Computed values

Formula, Space group, Method, d(log moment)/d(log volume), Bulk modulus (K) [GPa]
orthorhombic cerium iridium antimonide CeIrSb, No. 62, r2SCAN, 1.99, 111
tetragonal lanthanum manganese nickel germanide La₂MnNi₃Ge₄, No. 115, r2SCAN, 0.59, 108
cubic Hf-Fe-Sn compound HfFe₄Sn, No. 216, r2SCAN, 1.39, 83.0
tetragonal Sc-Zr-Co-Zn compound ScZrCoZn, No. 99, r2SCAN, 1.06, 103
orthorhombic iron cobalt germanide Fe₃Co₃Ge₂, No. 47, r2SCAN, 0.69, 192
monoclinic B2 Ce4 N5, No. 12, r2SCAN, 1.96, 135
orthorhombic manganese boride Mn₅B₆, No. 65, r2SCAN, 1.24, 237
rhombohedral Bi3 Cu2 O14 Sb3, No. 166, r2SCAN, 0.01, 171
Mn2NiAl, I-4m2, r2SCAN, 1.05, 112
Sc2FeAl4Si2, I4/mmm, r2SCAN, 2.33, 103
cubic Zr-Co-Ni-Sn compound ZrCoNiSn, No. 216, r2SCAN, 0.94, 151
tetragonal Cr-Rh-Ir compound CrRh₂Ir₅, No. 139, r2SCAN, 3.16, 316